According to rev-vdW-DF2, solid Ti(C12H26N2O2)(OiPr)2 (C12H26N2O2 has SMILES CN(CCN(C)CC(C)(C)[O-])CC(C)(C)[O-]) (molecular crystal, space group P-1, 2 formula units per primitive cell) (remark: this method missed its lab check on differences between like compounds; this functional's sublimation energies depend on the pseudopotentials) has a vibrationless sublimation energy Δ_subE at 0 K of 123.0 kJ mol⁻¹, a ΔH_sub(298 K) estimated as ΔE_static − 2RT of 118.0 kJ mol⁻¹, an intermolecular cohesive energy (molecules fixed in their crystal conformation) of 125.8 kJ mol⁻¹ and an energy change on relaxing an isolated molecule from its crystal geometry of -2.8 kJ mol⁻¹.
At the rev-vdW-DF2 level, solid Zr(C16H34N2O2)(OiPr)2 (C16H34N2O2 has SMILES CN(CCN(C)CC([O-])C(C)(C)C)CC([O-])C(C)(C)C) (molecular solid, P-1, 2 f.u. per primitive cell, assumed isostructural with the titanium analogue) (remark: this method missed its lab check on differences between like compounds; this functional's sublimation energies depend on the pseudopotentials) shows a vibrationless sublimation energy Δ_subE at 0 K of 138.6 kJ mol⁻¹, a ΔH_sub(298 K) estimated as ΔE_static − 2RT of 133.6 kJ mol⁻¹, an intermolecular cohesive energy (molecules fixed in their crystal conformation) of 146.7 kJ mol⁻¹ and an energy change on relaxing an isolated molecule from its crystal geometry of -8.1 kJ mol⁻¹.
At the r2SCAN-D4//rev-vdW-DF2 level, the sublimation AlCl3(s) → AlCl3(g) (layered structure, space group C2/m, 2 formula units per primitive cell) (remark: the same calculation in rev-vdW-DF2 missed its lab check on differences between like compounds) shows a vibrationless sublimation energy Δ_subE at 0 K of 126.8 kJ mol⁻¹, an enthalpy of sublimation at 298 K of 122.5 kJ mol⁻¹ and a van der Waals (D4) contribution to the static-lattice sublimation energy of 30.4 kJ mol⁻¹.
At the rev-vdW-DF2 level, the sublimation Zn2(C8H18NO)2(Et)2(s) → Zn2(C8H18NO)2(Et)2(g) (C8H18NO has SMILES CC(CN(C)C)C(C)(C)[O-]) (molecular crystal, space group P21/c, 2 formula units per primitive cell) (remark: this method missed its lab check on differences between like compounds; this functional's sublimation energies depend on the pseudopotentials) shows a vibrationless sublimation energy Δ_subE at 0 K of 139.6 kJ mol⁻¹, an enthalpy of sublimation at 298 K of 136.3 kJ mol⁻¹, an intermolecular cohesive energy (molecules fixed in their crystal conformation) of 145.6 kJ mol⁻¹ and an energy change on relaxing an isolated molecule from its crystal geometry of -6.0 kJ mol⁻¹.
According to rev-vdW-DF2, solid Al2(C12H18N2O2)(Me)4 (C12H18N2O2 has SMILES CC([O-])=CC(C)=NCCN=C(C)C=C(C)[O-]) (P-1 molecular crystal with 1 formula unit in the primitive unit cell) (remark: this method missed its lab check on differences between like compounds; this functional's sublimation energies depend on the pseudopotentials) has a vibrationless sublimation energy Δ_subE at 0 K of 163.1 kJ mol⁻¹, an enthalpy of sublimation at 298 K of 158.0 kJ mol⁻¹, an intermolecular cohesive energy (molecules fixed in their crystal conformation) of 166.8 kJ mol⁻¹ and an energy change on relaxing an isolated molecule from its crystal geometry of -3.6 kJ mol⁻¹.
At the PBE0-D4//rev-vdW-DF2 level, solid Mo(C5H4tBu)2Cl2 (molecular crystal, space group P21) (remark: the same calculation in rev-vdW-DF2 missed its lab check on differences between like compounds) shows a vibrationless sublimation energy Δ_subE at 0 K of 147.0 kJ mol⁻¹, an enthalpy of sublimation at 298 K of 141.2 kJ mol⁻¹ and a van der Waals (D4) contribution to the static-lattice sublimation energy of 123.8 kJ mol⁻¹.
According to rev-vdW-DF2, solid Mo(C4H6)3 (C4H6 has SMILES C=CC=C) (molecular solid, space group P63/m, 2 f.u. per primitive cell, ordered approximation to the disordered crystal) (remark: this method missed its lab check on differences between like compounds; this functional's sublimation energies depend on the pseudopotentials) has a vibrationless sublimation energy Δ_subE at 0 K of 96.0 kJ mol⁻¹, an enthalpy of sublimation at 298 K of 91.2 kJ mol⁻¹, an intermolecular cohesive energy (molecules fixed in their crystal conformation) of 96.8 kJ mol⁻¹ and an energy change on relaxing an isolated molecule from its crystal geometry of -0.9 kJ mol⁻¹.
According to r2SCAN-D4//rev-vdW-DF2, the sublimation Al6(C3H7N)6H6(s) → Al6(C3H7N)6H6(g) (C3H7N has SMILES CC(C)[N-2]) (P-1 molecular crystal with 4 formula units in the primitive unit cell) (remark: the same calculation in rev-vdW-DF2 missed its lab check on differences between like compounds) has a vibrationless sublimation energy Δ_subE at 0 K of 129.1 kJ mol⁻¹, a ΔH_sub(298 K) estimated as ΔE_static − 2RT of 124.1 kJ mol⁻¹ and a van der Waals (D4) contribution to the static-lattice sublimation energy of 96.6 kJ mol⁻¹.
At the r2SCAN+rVV10//rev-vdW-DF2 level, the crystal-to-vapor transition 1/2 Ga2Cl4H2 → GaCl2H (C2/c molecular crystal with 2 formula units in the primitive unit cell) (remark: the same calculation in rev-vdW-DF2 missed its lab check on differences between like compounds) shows a vibrationless sublimation energy Δ_subE at 0 K of 99.1 kJ mol⁻¹ and an enthalpy of sublimation at 298 K of 93.7 kJ mol⁻¹.
According to rev-vdW-DF2, solid Ni(C4H10O2PS2)2 (C4H10O2PS2 has SMILES CCOP(=S)([S-])OCC) (P21/c molecular crystal with 2 formula units in the primitive unit cell) (remark: this method missed its lab check on differences between like compounds; this functional's sublimation energies depend on the pseudopotentials) has a vibrationless sublimation energy Δ_subE at 0 K of 161.1 kJ mol⁻¹, an enthalpy of sublimation at 298 K of 157.7 kJ mol⁻¹, an intermolecular cohesive energy (molecules fixed in their crystal conformation) of 163.9 kJ mol⁻¹ and an energy change on relaxing an isolated molecule from its crystal geometry of -2.8 kJ mol⁻¹.
According to r2SCAN-D4//rev-vdW-DF2, solid Ni(C10H20N3S2)2 (C10H20N3S2 has SMILES CCN(CC)C(=S)N=C([S-])N(CC)CC) (molecular crystal, space group P-1, 2 formula units per primitive cell) (remark: the same calculation in rev-vdW-DF2 missed its lab check on differences between like compounds) has a vibrationless sublimation energy Δ_subE at 0 K of 200.6 kJ mol⁻¹, an enthalpy of sublimation at 298 K of 197.5 kJ mol⁻¹ and a van der Waals (D4) contribution to the static-lattice sublimation energy of 119.9 kJ mol⁻¹.
At the r2SCAN-D4//rev-vdW-DF2 level, GeCl4 as a crystalline solid (P21/c molecular crystal with 4 formula units in the primitive unit cell) (remark: the same calculation in rev-vdW-DF2 missed its lab check on differences between like compounds) shows a vibrationless sublimation energy Δ_subE at 0 K of 45.1 kJ mol⁻¹, an enthalpy of sublimation at 298 K of 40.2 kJ mol⁻¹ and a van der Waals (D4) contribution to the static-lattice sublimation energy of 30.2 kJ mol⁻¹.
According to r2SCAN+rVV10//rev-vdW-DF2, solid Zn(C14H24N)(C5Me5) (C14H24N has SMILES Cc1c(C)c(C)[c-](CCCN(C)C)c1C) (molecular crystal, space group P21/c, 4 formula units per primitive cell) (remark: the same calculation in rev-vdW-DF2 missed its lab check on differences between like compounds) has a vibrationless sublimation energy Δ_subE at 0 K of 148.4 kJ mol⁻¹ and a ΔH_sub(298 K) estimated as ΔE_static − 2RT of 143.4 kJ mol⁻¹.
At the r2SCAN-D4//rev-vdW-DF2 level, solid Mo(C8H12Ge)(CO)3 (C8H12Ge has SMILES [CH2-][Ge]([CH3])([CH3])[c]1cc[cH-]c1) (P-1 molecular crystal with 4 formula units in the primitive unit cell) (remark: the same calculation in rev-vdW-DF2 missed its lab check on differences between like compounds) shows a vibrationless sublimation energy Δ_subE at 0 K of 93.3 kJ mol⁻¹, a ΔH_sub(298 K) estimated as ΔE_static − 2RT of 88.4 kJ mol⁻¹ and a van der Waals (D4) contribution to the static-lattice sublimation energy of 60.0 kJ mol⁻¹.
At the r2SCAN+rVV10//rev-vdW-DF2 level, solid Nb(C8H9S)5 (C8H9S has SMILES Cc1cccc(C)c1[S-]) (P-1 molecular crystal with 2 formula units in the primitive unit cell) (remark: the same calculation in rev-vdW-DF2 missed its lab check on differences between like compounds) shows a vibrationless sublimation energy Δ_subE at 0 K of 226.5 kJ mol⁻¹ and a ΔH_sub(298 K) estimated as ΔE_static − 2RT of 221.5 kJ mol⁻¹.
At the r2SCAN+rVV10//rev-vdW-DF2 level, solid Rh(C5Me5)(cod) (molecular crystal, space group P21/c, 4 formula units per primitive cell, hypothetical packing copied from the Co analogue) (remark: the same calculation in rev-vdW-DF2 missed its lab check on differences between like compounds) shows a vibrationless sublimation energy Δ_subE at 0 K of 117.0 kJ mol⁻¹ and an enthalpy of sublimation at 298 K of 111.9 kJ mol⁻¹.